missing O atom with S added, near the boundary of amorphous Al2O3 on amorphous InGa3Zn2O8, at a depth of 0.7 Å in amorphous Al2O3 from interface 1 / HISS (remark: one site in one model; a metastable level in HSE06; the defect moves or rebonds away from this site; includes a wider rearrangement of the stack; an unsure charge correction; its depth differs with its charge; the same calculation in HSE06 missed its lab check) / transition level above valence band of amorphous InGa3Zn2O8 (+4/+3): 1.91 eV